DFT results

Q: What does HSE give for silicon dangling bond with two Si neighbors and one O neighbor, near the interface between Si(001) and HfSiO4 (0.7 Å into the Si from interface 1, the upper (001) face of Si against HfSiO4, total charge 0, reaction: Si• + HF → Si-F + H) (remark: one path at one site in one model; the released atom ends up bonded, not free; not checked against measurements)?
A: The initial-state energy relative to the isolated neutral dangling bond and gas-phase HF is -0.13 eV, the energy at the top of the minimum-energy path relative to the unreacted neutral dangling bond and isolated HF is 0.86 eV and the FS energy referenced to the separated reactants, neutral dangling bond and gas-phase HF is -0.93 eV.